Calculated properties

PBEsol run on SrMnSi, (100) slab, thickness ≈ 10 Å, indices referred to the ordered cell finished: cell parameter a = 3.926 Å, cell length b = 9.002 Å, average nearest-neighbour interatomic distance = 2.557 Å, out-of-plane distance between the outermost atoms = 8.100 Å